Computed values

According to HSE06, the (001) surface of AgBiF4 (P4/mmm) (ending in half a plane of Ag over 2 F, from the bulk band edges) has an ionization potential (IP) of 6.0 eV. At the HSE06 level, the (10-11) surface of Sr6CaSn(BO3)6 (R-3) (ending in Sr over 2 O, from the bulk band edges) shows an ionization potential (IP) of 5.7 eV.